First-principles data

formula; space group; system; method; E_vac − E_CBM [eV]
Sr5Bi2O2; P4/mmm; (001) surface, ending in half a plane of Bi over 2 Sr, from the bulk band edges; HSE06 hybrid DFT; 4.3
SrZr(BO3)2; No. 148; (10-14) face, terminated by O over O and SrZrB2O2, from the bulk band edges; r2SCAN meta-GGA; 1.7
hexagonal Li3P; P63/mmc; (10-11) surface, ending in Li over 2 Li, from the bulk band edges; HSE06 hybrid DFT; 1.9
monoclinic Cu2SiS3; -; (201) face, terminated by S over Si (out of SiS), S (out of CuS) and Cu, from the bulk band edges; HSE06 hybrid DFT; 4.0
HgCd2O3; No. 166; (01-12) face, terminated by Cd over O, from the bulk band edges; HSE06 hybrid DFT; 4.1
melilite-type Sr2CoGe2O7; -; (110) face, terminated by GeO over 2 O, from the bulk band edges; r2SCAN+U; 2.8
Ba4Cr2US9; P321; (10-11) surface, ending in BaS over Cr, from the bulk band edges; r2SCAN+rVV10; 3.7
C8H18Cu3N12O6S2; No. 2; (10-1) face, terminated by N over CuHO, from the bulk band edges; HSE06 hybrid DFT; 4.0